First-principles data

At the ωB97M(2)//PBE0-D3(BJ) level, the gas-phase reaction HfCl3(dmp) → HfCl3 + dmp (dmp: 3-dimethylaminopropyl) (remark: not checked against measurements) shows a bond dissociation enthalpy at 298 K of 408.9 kJ/mol.